DFT results

formula & theory & remark & forward reaction barrier relative to the local minimum directly before the TS [eV] & reverse barrier height measured from the first local minimum past the saddle point [eV] \\
\hline
reaction HF* → F* + H* on RuAl(110) & non-spin-polarized r2SCAN+rVV10//rev-vdW-DF2 & the same calculation in rev-vdW-DF2 missed its lab check; these minima needn't be the lowest & 0.181 & 1.724 \\